Simulation summary

We ran r2SCAN ΔSCF on r2SCAN+rVV10 geometries on an O atom (in Cl2OV; bonded to V; accepting an H bond from O) of the adsorbed product of the step O-H* + VOCl3 → O-VOCl2* + HCl on hydroxylated (0001) surface of α-Al$_2$O$_3$ with a bridging OH density of 15.3 nm⁻² (adsorbed at a surface density of 0.73 × 10¹⁴ per cm²) (remark: its lab check passed, but had no case like this; the product may have lower forms; less sure, as electrons probably drifted into a level that the hole pulls down) and found that its core-level O 1s binding energy (from the vacuum level of the adsorbate-free surface, calibrated to one measured line) is 534.95 eV, its core-level O 1s binding-energy shift (relative to the substrate's own line) is 0.71 eV and its final-state (screening) part of the O 1s shift (relative to the substrate's own line) is -1.15 eV. We ran HSE06 ΔSCF on r2SCAN+rVV10 geometries on an O atom (in CHO2; bonded to C, and to 2 La of the surface) of reacted HCOOH (split into CHO2 (on La) and H (on O)) on unfunctionalized (0001) face of hexagonal La$_2$O$_3$ (adsorbed at a surface density of 0.83 × 10¹⁴ per cm²) (remark: its lab check passed, but had no case like this; other products may be lower; a little less sure, as it converged slowly) and found that its core-level O 1s binding energy (from the vacuum level of the adsorbate-free surface, calibrated to one measured line) is 536.29 eV. When a surface O atom (bonded to Si; 4.1 Å below the adsorbate-free surface's top heavy atom) beside intact adsorbed OH on amorphous SiO$_2$ with a surface Si-CH$_3$ density of 4.1 nm⁻² (adsorbed at a surface density of 0.69 × 10¹⁴ per cm²) is calculated with HSE06 ΔSCF on r2SCAN+rVV10 geometries (remark: its lab check passed, but had no case like this; one small patch, and a learned potential made the glass; at best metastable, as a reacted form is lower; a bond of the surface opens; less sure, as electrons probably drifted into a level that the hole pulls down; about the mean of a spin-split line), the core-level O 1s binding energy (from the vacuum level of the adsorbate-free surface, calibrated to one measured line) is 539.23 eV and the core-level O 1s binding-energy shift (relative to the substrate's own line) is 1.95 eV. When a surface O atom (bonded to H and In, and to In of the adsorbate; 0.8 Å above the adsorbate-free surface's top heavy atom) beside the adsorbed product of the step O-InMe2* + H2O2 → O-InMe(OMe)* + H2O (earlier: InMe3 binds at O-H and loses Me as CH4) on hydroxylated bixbyite In2O3(111), with 3.4 bridging OH per nm² (coverage 0.56 per nm²) is calculated with HSE06 ΔSCF on r2SCAN+rVV10 geometries (remark: its lab check passed, but had no case like this; the product may have lower forms), the core-level O 1s binding energy (from the vacuum level of the adsorbate-free surface, calibrated to one measured line) is 535.92 eV and the core-level O 1s binding-energy shift (relative to the substrate's own line) is 2.09 eV. When a surface O atom (bonded to 3 Hf, and to Cl of the adsorbate; 0.5 Å below the adsorbate-free surface's top heavy atom) beside intact adsorbed ClF3 on clean m-HfO$_2$($\bar{1}$11) (adsorbed at a surface density of 0.76 × 10¹⁴ per cm²) is calculated with HSE06 ΔSCF on r2SCAN+rVV10 geometries (remark: its lab check passed, but had no case like this; at best metastable, as a reacted form is lower), the core-level O 1s binding energy (from the vacuum level of the adsorbate-free surface, calibrated to one measured line) is 536.27 eV and the core-level O 1s binding-energy shift (relative to the substrate's own line) is 0.79 eV. When a surface O atom (bonded to H and 3 Zn; donating an H bond to O; 1.8 Å below the adsorbate-free surface's top heavy atom) beside reacted acetylacetone (enol) (split into C5H7O2 (on Zn) and H (on O)) on hydroxylated wurtzite ZnO(10$\bar{1}$0) with 3.0 terminal OH, 3.0 bridging OH and 3.0 H$_2$O per nm² (adsorbed at a surface density of 0.75 × 10¹⁴ per cm²) is calculated with HSE06 ΔSCF on r2SCAN+rVV10 geometries (remark: other products may be lower), the core-level O 1s binding energy (from the vacuum level of the adsorbate-free surface, calibrated to one measured line) is 536.58 eV and the core-level O 1s binding-energy shift (relative to the substrate's own line) is 1.63 eV. We ran r2SCAN ΔSCF on r2SCAN+rVV10 geometries on a surface O atom (bonded to 2 Ti, and to B of the adsorbate; level with the adsorbate-free surface's top heavy atom) beside intact adsorbed BF3 on bare, unpassivated (101) surface of the anatase polymorph of TiO$_2$ (adsorbed at a surface density of 0.86 × 10¹⁴ per cm²) (remark: its lab check passed, but had no case like this) and found that its core-level O 1s binding energy (from the vacuum level of the adsorbate-free surface, calibrated to one measured line) is 536.33 eV, its core-level O 1s binding-energy shift (relative to the substrate's own line) is 0.75 eV, its initial-state part of the O 1s shift (relative to the substrate's own line) is -0.05 eV and its final-state (screening) part of the O 1s shift (relative to the substrate's own line) is 0.80 eV. We ran PBEsol ΔSCF on r2SCAN geometries on an O atom (bonded to 3 Hf at 2.04 to 2.28 Å; 3.4 Å from the defect's centre; 5.2 Å into the amorphous HfO2 from the electrode's outer plane) at N on O's site (2.4 Å into the amorphous HfO2 from the electrode's outer plane) in a stack of non-crystalline HfO$_2$ confined between the (001) faces of two TiN electrodes (remark: atoms' shifts narrowly missed their lab check; one small model of the interface; the stack has a lower, rebuilt form; includes a wider rearrangement of the stack; the oxide's binding energies are probably too high) and found that its core-level O 1s binding energy (from the Fermi level, calibrated to one measured line) is 531.20 eV. When an O atom (bonded to C, and to Co of the surface; one of 3 alike) of intact adsorbed W(CO)6 on pristine Co(0001) (adsorbed at a surface density of 1.19 × 10¹⁴ per cm²) is calculated with RPBE ΔSCF on r2SCAN+rVV10 geometries (remark: its lab check passed, but had no case like this; at best metastable, as a reacted form is lower), the core-level O 1s binding energy (from the Fermi level, calibrated to one measured line) is 531.27 eV. When a surface O atom (bonded to 5 Mg, and to Si of the adsorbate; 0.2 Å above the adsorbate-free surface's top heavy atom) beside intact adsorbed Si(OEt)4 on pristine MgO (100) facet (adsorbed at a surface density of 0.71 × 10¹⁴ per cm²) is calculated with PBEsol ΔSCF on r2SCAN+rVV10 geometries (remark: its lab check passed, but had no case like this), the core-level O 1s binding energy (from the vacuum level of the adsorbate-free surface, calibrated to one measured line) is 535.75 eV and the core-level O 1s binding-energy shift (relative to the substrate's own line) is 1.71 eV. We ran r2SCAN ΔSCF on r2SCAN+rVV10 geometries on a surface O atom (bonded to 3 Zr, and to Mg of the adsorbate; 0.6 Å below the adsorbate-free surface's top heavy atom; one of 2 alike) beside intact adsorbed MgCp2 on clean m-ZrO$_2$($\bar{1}$11) (adsorbed at a surface density of 0.75 × 10¹⁴ per cm²) (remark: its lab check passed, but had no case like this; partly dissociated, with a bond stretched by over 18%) and found that its core-level O 1s binding energy (from the vacuum level of the adsorbate-free surface, calibrated to one measured line) is 534.83 eV, its core-level O 1s binding-energy shift (relative to the substrate's own line) is -0.32 eV, its initial-state part of the O 1s shift (relative to the substrate's own line) is -0.36 eV and its final-state (screening) part of the O 1s shift (relative to the substrate's own line) is 0.04 eV. When a surface O atom (bonded to 3 W, and to Ti of the adsorbate; 0.1 Å above the adsorbate-free surface's top heavy atom; one of 2 alike) beside the adsorbed product of the step Ti(NMe2)4 → Ti(NMe2)3* + NMe2* on half-monolayer (2×1) phase of O in triply coordinated sites on W(110) (adsorbed at a surface density of 0.88 × 10¹⁴ per cm²) is calculated with r2SCAN ΔSCF on r2SCAN+rVV10 geometries (remark: its lab check passed, but had no case like this; the product may have lower forms), the core-level O 1s binding energy (from the Fermi level, calibrated to one measured line) is 531.03 eV. We ran PBEsol ΔSCF on r2SCAN geometries on an O atom (bonded to 3 Al at 1.75 to 1.80 Å; 2.4 Å from the defect's centre; 3.4 Å into the amorphous Al2O3 from the electrode's outer plane) at F on O's site (1.8 Å into the amorphous Al2O3 from the electrode's outer plane) in a stack of amorphous Al$_2$O$_3$ sandwiched between W(110) electrodes with 6.2 additional O atoms/nm² (remark: atoms' shifts narrowly missed their lab check; one small model of the interface; the stack has a lower, rebuilt form; includes a wider rearrangement of the stack; atoms move off their sites; the oxide's binding energies are probably too high) and found that its core-level O 1s binding energy (from the Fermi level, calibrated to one measured line) is 531.64 eV. We ran PBEsol ΔSCF on r2SCAN+rVV10 geometries on a surface O atom (bonded to Si, and to In of the adsorbate; level with the adsorbate-free surface's top heavy atom) beside the adsorbed product of the step O-H* + InMe3 → O-InMe2* + CH4 on dimerized (100) face of Si$_{0.5}$Ge$_{0.5}$, each dimer carrying OH on its silicon atom and H on its germanium atom, with the OH groups zigzagging from side to side along the row (adsorbed at a surface density of 0.82 × 10¹⁴ per cm²) (remark: its lab check passed, but had no case like this; one random arrangement of the alloy; the product may have lower forms) and found that its core-level O 1s binding energy (from the vacuum level of the adsorbate-free surface, calibrated to one measured line) is 534.39 eV. We ran HSE06 ΔSCF on r2SCAN+rVV10 geometries on an O atom (in C2H5O; bonded to C, and to Ga of the surface; accepting an H bond from O) of the adsorbed product of the step OH* + EtOH → OEt* + H2O on hydroxylated (010) surface of β-Ga$_2$O$_3$ with OH densities of 5.8 nm⁻² (terminal) and 5.8 nm⁻² (bridging) (adsorbed at a surface density of 0.73 × 10¹⁴ per cm²) (remark: its lab check passed, but had no case like this; the product may have lower forms) and found that its core-level O 1s binding energy (from the vacuum level of the adsorbate-free surface, calibrated to one measured line) is 536.05 eV and its core-level O 1s binding-energy shift (relative to the substrate's own line) is 0.29 eV. When an O atom (bonded to 1 Si at 1.58 Å and 1 La at 2.25 Å with an angle of 110°; bonded to the added La; 3.5 Å into the amorphous SiO2 from the electrode's outer plane) at La on Si's site (2.8 Å into the amorphous SiO2 from the electrode's outer plane) in a stack of amorphous SiO$_2$ sandwiched between Ru(0001) electrodes with 1.1 additional O atoms/nm² is calculated with LAK ΔSCF on r2SCAN geometries (remark: atoms' shifts narrowly missed their lab check; one small model of the interface; the oxide's binding energies are probably too high), the core-level O 1s binding energy (from the Fermi level, calibrated to one measured line) is 530.21 eV. When an O atom (bonded to H and C, and to Si of the surface) of intact adsorbed MeOH on bare Si(111), with adatoms and rest atoms (2×2) (adsorbed at a surface density of 0.65 × 10¹⁴ per cm²) is calculated with PBEsol ΔSCF on r2SCAN+rVV10 geometries (remark: the real surface's full reconstruction is left out; less sure, as electrons probably drifted into a level that the hole pulls down), the core-level O 1s binding energy (from the vacuum level of the adsorbate-free surface, calibrated to one measured line) is 539.81 eV. We ran HSE06 ΔSCF on r2SCAN+rVV10 geometries on a surface O atom (bonded to H and Ge, and to Hf of the adsorbate; 0.1 Å above the adsorbate-free surface's top heavy atom) beside reacted HfCl4 (split into Cl3HHfO (with OH from the slab, on O) and Cl (on Ge)) on Ge(100)-(2×1), with one OH and one H on each dimer, and every OH on the same side of the row (coverage 0.78 per nm²) (remark: its lab check passed, but had no case like this; other products may be lower) and found that its core-level O 1s binding energy (from the vacuum level of the adsorbate-free surface, calibrated to one measured line) is 537.07 eV. We ran PBEsol ΔSCF on r2SCAN+rVV10 geometries on an O atom (bonded to C and Ge, and to Cu of the surface; O-C 1.43 Å, O-Ge 1.87 Å, O-surface Cu 2.04 Å) of intact adsorbed Ge(OMe)4 on pristine Cu(111) (adsorbed at a surface density of 1.14 × 10¹⁴ per cm²) (remark: its lab check passed, but had no case like this; at best metastable, as a reacted form is lower) and found that its core-level O 1s binding energy (from the Fermi level, calibrated to one measured line) is 531.22 eV. We ran HSE06 ΔSCF on r2SCAN+rVV10 geometries on an O atom (bonded to H and C; donating an H bond to O) of intact adsorbed acetic acid on bare Cu2O(111) (coverage 0.81 per nm²) (remark: its lab check passed, but had no case like this; another termination may be more stable; the surface is metastable, as it has a lower form; includes a rearrangement of the slab; less sure, as electrons probably drifted into a level that the hole pulls down) and found that its core-level O 1s binding energy (from the vacuum level of the adsorbate-free surface, calibrated to one measured line) is 538.66 eV and its core-level O 1s binding-energy shift (relative to the substrate's own line) is 2.99 eV. We ran PBEsol ΔSCF on r2SCAN+rVV10 geometries on a surface O atom (bonded to H and Al, and to Zr of the adsorbate; donating an H bond to O; level with the adsorbate-free surface's top heavy atom; one of 3 alike) beside intact adsorbed ZrCl4 on OH/H$_2$O-terminated AlN(0001) (3:1, one adsorbate on each top Al atom) (adsorbed at a surface density of 1.00 × 10¹⁴ per cm²) (remark: its lab check passed, but had no case like this; the slab has an unscreened polarization field; the surface is metastable, as it has a lower form; partly dissociated, with a bond stretched by over 18%; the slab's own field lowers the top's lines by roughly 0.55 eV against the substrate's; a bond of the surface opens) and found that its core-level O 1s binding energy (from the vacuum level of the adsorbate-free surface, calibrated to one measured line) is 536.41 eV. We ran PBEsol ΔSCF on r2SCAN+rVV10 geometries on an O atom (in a molecule with no bond to the surface; bonded to C; one of 6 alike) of intact adsorbed W(CO)6 on amorphous InGaZnO4 with 6.9 OH per nm² (coverage 0.86 per nm²) (remark: its lab check passed, but had no case like this; one small patch, and a learned potential made the glass; the surface is metastable, as it has a lower form) and found that its core-level O 1s binding energy (from the vacuum level of the adsorbate-free surface, calibrated to one measured line) is 538.58 eV and its core-level O 1s binding-energy shift (relative to the substrate's own line) is 3.94 eV. When a surface O atom (bonded to 3 Y, and to Si of the adsorbate; 0.2 Å below the adsorbate-free surface's top heavy atom) beside reacted SiMe3Cl (split into C3H9Si (on O) and Cl (on Y)) on fluorinated bixbyite Y$_2$O$_3$(111) slab with 3.1 bridge-site F atoms per nm² of surface (adsorbed at a surface density of 0.52 × 10¹⁴ per cm²) is calculated with PBEsol ΔSCF on r2SCAN+rVV10 geometries (remark: its lab check passed, but had no case like this; other products may be lower), the core-level O 1s binding energy (from the vacuum level of the adsorbate-free surface, calibrated to one measured line) is 535.99 eV and the core-level O 1s binding-energy shift (relative to the substrate's own line) is 1.77 eV. When an O atom (bonded to C, and to 3 Ta of the surface) of intact adsorbed acetic acid on pristine Ta(110) (adsorbed at a surface density of 0.81 × 10¹⁴ per cm²) is calculated with r2SCAN ΔSCF on r2SCAN+rVV10 geometries (remark: at best metastable, as a reacted form is lower), the core-level O 1s binding energy (from the Fermi level, calibrated to one measured line) is 532.13 eV.